Computed values

Compound & Space group & Case & Method & Remark & Result \\
\hline
SiC$_2$N$_4$ & Pn$\bar{3}$m & - & DFT (PBEsol) & - & volume 21.3 Å³/atom \\
RuPt$_6$Ni & P4/mmm & - & PBEsol+SOC & - & density of states within about 0.2 eV of the Fermi level 1.497 states/eV per atom; largest spin moment on one atom 0.310 μB; largest orbital moment on one atom, in size 0.024 μB \\
BeZn$_4$S$_5$ & R3m & - & PET-OMat-S (machine-learned potential) & - & volume 19.1 Å³/atom \\
MnCoPd2Ni2 & P2/m & - & DFT (PBEsol) & - & magnetic moment 1.17 μB/atom \\
Ca$_4$Ir$_2$RhPtN$_4$ & Fmmm & - & r2SCAN meta-GGA & - & formation energy -0.80 eV/atom \\
Y4Hf3Ti3O18 & Cm & - & r2SCAN+rVV10 & doubtful & hole mass (harmonic mean over directions) 1.418 m_e \\
Zn$_3$CdPb$_4$As$_6$Sb$_2$ & P1 & - & r2SCAN meta-GGA & - & density 6.544 g/cm³; mean distance to the nearest neighbour 2.568 Å; lattice constant a 7.547 Å; lattice constant b 7.557 Å; lattice constant c 8.665 Å; mean distance from the Pb site to its 4 nearest neighbours 2.778 Å \\
C2H3AgClN & P21/m & at 4.5 GPa & HSE06+D3 & - & calculated band gap 4.22 eV \\